DFT results

When phosphorus at the germanium position (P$_\text{Ge}$) in zincblende Si$_{0.5}$Ge$_{0.5}$ (ordered alloy phase, tetrahedral (Td) center, charge state +1) is calculated with r²SCAN, the average P–Si bond length (4 bonds of the defect P, 64-site supercell, single k-point) is 2.363 Å and the total magnetic moment (spin contribution) is 0 μB.